Compound & Symmetry & Case & Method & r2SCAN+G0W0 band gap with SOC [eV] & Conduction band edge spin splitting (r2SCAN+G0W0 with SOC) [eV] & E(lowest empty d) − E_CBM (G₀W₀/r²SCAN + SOC) [eV] \\
\hline
LiMnCrO4 & Imma & start: r²SCAN & spin-polarised G₀W₀@r2SCAN (with PBEsol+U's spin-orbit coupling added) & 2.09 & 0.00 & 0.00 \\
Cd1 Mn4 O5 & R-3m, no. 166 & start: r²SCAN & spin-polarised G₀W₀@r2SCAN (with PBE+U's spin-orbit coupling added) & 1.49 & 0.00 & 2.92 \\
Cr3VO6 & R3 & start: r²SCAN & spin-polarised G₀W₀@r2SCAN (with PBE+U's spin-orbit coupling added) & 1.49 & 0.92 & 0.00 \\
B2 Mn1 O4 & I-4, no. 82 & start: r²SCAN & spin-polarised G₀W₀@r2SCAN (with PBEsol+U's spin-orbit coupling added) & 6.84 & 0.00 & 0.00 \\